Computed values

Sc3GeS2 (#71)
functional: GGA-PBEsol
heat of formation: -1.66 eV/atom

Cd11In (Amm2)
functional: r²SCAN
heat of formation: 0.01 eV/atom

Ba2InNbO6 (Fm-3m)
functional: r²SCAN
heat of formation: -2.90 eV/atom

Zr3Mg (#63)
functional: r²SCAN
heat of formation: 0.10 eV/atom

SnCa7N6 (#72)
functional: r²SCAN
heat of formation: -0.88 eV/atom

ZnBeSi2As4 (#82)
functional: HSE
heat of formation: -0.27 eV/atom

ErNiGa4 (Cmcm)
functional: GGA-PBEsol
heat of formation: -0.57 eV/atom

InCuSiSe4 (#82)
functional: r²SCAN
heat of formation: -0.54 eV/atom

AlCoFe2 (#47)
functional: r²SCAN
heat of formation: -0.21 eV/atom

GaLaOS2 (#57)
functional: r²SCAN
heat of formation: -2.15 eV/atom

CaLa2S4 (I-42d)
functional: r²SCAN
heat of formation: -2.49 eV/atom

AcIr2Al5 (Immm)
functional: r2SCAN+rVV10
heat of formation: -0.82 eV/atom

Pd4SrAs2 (#136)
functional: r²SCAN
heat of formation: -0.70 eV/atom

In5S7 (#12)
functional: r²SCAN
heat of formation: -0.67 eV/atom

GaSeCl (#58)
functional: HSE06+D3
heat of formation: -1.00 eV/atom

Zn3Ag2Ba (#191)
functional: r²SCAN
heat of formation: -0.17 eV/atom

ReScSi (#62)
functional: r²SCAN
heat of formation: -0.69 eV/atom

FeY2C2 (#62)
functional: r²SCAN
heat of formation: -0.29 eV/atom

Ti8C3N2 (#12)
functional: r²SCAN
heat of formation: -1.18 eV/atom

VLi2F6 (#136)
functional: r²SCAN
heat of formation: -3.22 eV/atom

ZrI2 (#160)
functional: HSE06+D3
heat of formation: -1.05 eV/atom
expt.: ZrI2 (phase not stated): formation enthalpy = -259 kJ/mol, or -0.895 eV/atom (298 K)

Zr9Mo4Co (P63/mmc)
functional: r²SCAN
heat of formation: -0.10 eV/atom

Cd3BeS4 (I-42m)
functional: r²SCAN
heat of formation: -0.89 eV/atom

hcp Pd (#194)
functional: r²SCAN
heat of formation: 0.03 eV/atom